VNi8 (101) surface in I4/mmm, d_slab = 9.4 Å by r²SCAN (remark: doubtful) -> magnetic moment per atom 0.33 μB/atom
Mo3Cu4Al4 in Cm, Au substituting for Cu (site 4 of 4), 1 in 12 by r2SCAN+rVV10 -> D(E) averaged from about 0.4 eV below to about 0.4 eV above E_F 0.488 states/eV per atom
Mg2Sc6CO in Fm-3m by optB88-vdW -> D(E) averaged from about 0.4 eV below to about 0.4 eV above E_F 0.941 states/eV per atom
CoI3 in R-3 by TM (remark: doubtful: it includes the strain energy of another functional's geometry) -> formation energy -0.44 eV atom⁻¹
CdAl2S3Se in P1 by HSE -> calculated width of the largest electronic gap close to E_F 3.584 eV, calculated E_gap (HOMO-LUMO) 3.584 eV
Y2S2Se in Immm, substitutional P on the S site (P_S), on 1 of 14 sublattice sites by GGA-PBEsol -> calculated width of the largest electronic gap close to E_F 1.264 eV, calculated E_gap (HOMO-LUMO) 0.022 eV
SrMgZn2F8 in Cmmm by HSE -> calculated electronic band gap 7.25 eV
Al7PAs6 in Cm, substitutional Ge on the As site (Ge_As) (site 6 of 6), on 1 of 18 sublattice sites by TASK -> calculated E_gap (HOMO-LUMO) 0.000 eV
SbSe2 in C2/m by r2SCAN+D3(BJ) -> atomic volume 27.4 Å3/atom
MgCd2Zn5O8 in Pm, neutral interstitial O (O_i), supercell of 32 atoms by HSE -> calculated width of the largest electronic gap close to E_F 2.042 eV, calculated E_gap (HOMO-LUMO) 2.042 eV
HfPt2S3Se3 in Cm by HSE06+D3 -> mean layer spacing 5.907 Å
ordered Mg2.5Zn0.5In in C2/m, neutral Zn monovacancy (V_Zn), 32-atom supercell, referenced to the pure elements by PET-OMat-S (machine-learned potential) -> ΔE_f 0.93 eV
LuOH in R-3m by HSE -> m_e* 0.70 m₀
red lead (Pb3O4), substitutional Bi on the Pb site (Bi_Pb) (6-fold site), on 1 of 12 sublattice sites by r2SCAN+rVV10 -> net μ_spin per cell 0.998 Bohr magnetons, largest local magnetic moment (spin contribution) 0.147 Bohr magnetons
Na3Ba3As2Bi (10-10) surface in P-62m, d_slab = 21.2 Å by r2SCAN+SOC (remark: doubtful: it includes the strain energy of another functional's geometry) -> surface energy σ 0.55 J/m^2
Pb4Cd2Se3Te3 in Cm, Ga substituting for Pb (site 2 of 4), 1 in 12 by HSE (remark: doubtful: it includes the strain energy of another functional's geometry) -> substitutional energy 0.82 eV
MnFePtNi in Imm2 by GGA-PBEsol -> unit-cell parameter a 3.615 Å, lattice parameter b 3.663 Å, cell length c 7.294 Å
SiCl2 in Pnma, P substituting for Si, 1 in 8 by rVV10 (remark: doubtful) -> net μ_spin per cell 0.238 Bohr magnetons, largest local magnetic moment (spin contribution) 0.021 Bohr magnetons
gamma′-TaCo3, substitutional Ru on the Ta site (Ru_Ta), on 1 of 8 sublattice sites by HSE -> D(E) averaged from about 0.4 eV below to about 0.4 eV above E_F 0.599 states/eV per atom
Hf3S5Te in P31m, neutral Te on the S site (Te_S) (site 1 of 2), supercell of 27 atoms by HSE06+D3(BJ) -> calculated width of the largest electronic gap close to E_F 1.101 eV, calculated E_gap (HOMO-LUMO) 1.101 eV
Y3AsSb2 in Fmmm by r²SCAN -> atomic volume 28.2 Å3/atom
Mg2ScSn3 in Cmmm by GGA-PBEsol (remark: without LO-TO splitting) -> highest Γ-point phonon frequency 215 cm⁻¹
ZrMo3C2N2 in C2/m by r²SCAN -> unit-cell parameter a 12.48 Å, lattice parameter b 2.987 Å, cell length c 5.123 Å
Pu2Ni2Sn in P4/mbm by LDA (remark: not the ground state) -> magnetic moment per atom 2.03 μB/atom
La3FeC3 (001) surface in Cmcm, d_slab = 10.9 Å by HSE -> calculated electronic band gap 0.00 eV
CaPtGa in P-6m2, neutral Ga on the Ca site (Ga_Ca), supercell of 36 atoms by r²SCAN -> average outward displacement of the defect's nearest neighbors -0.269 Å, greatest distance moved by any host atom 0.565 Å
K3Cl2I (11-20) surface in P-3m1, d_slab = 9.2 Å by HSE -> IP 5.95 eV
Cu2SiTe3 in Imm2, (100) surface, 8.4 Å film by r²SCAN -> mean nearest-neighbor separation 2.516 Å, separation of the film's two opposite outermost atomic planes 6.952 Å, shortest nearest-neighbor distance 2.478 Å
Y2Pt4InGa in P-3m1, Zn substituting for Pt (next to 3 Ga, 4 Pt and 4 Y), 6.25% Zn by HSE -> D(E) averaged from about 0.4 eV below to about 0.4 eV above E_F 0.428 states/eV per atom
Sr2Sc2Bi2S in I4/mmm by HSE -> calculated electronic band gap 0.00 eV
Mn3Ni2 in P4/mmm, (110) surface, 7.8 Å film by HSE -> D(E) averaged from about 0.2 eV below to about 0.2 eV above E_F 0.280 states/eV per atom, largest local magnetic moment (spin contribution) 4.424 Bohr magnetons
V4Mo3 in R-3m, neutral vanadium monovacancy (v_V) (site 1 of 2), supercell of 28 atoms by GGA-PBEsol -> D(E) averaged from about 0.4 eV below to about 0.4 eV above E_F 0.954 states/eV per atom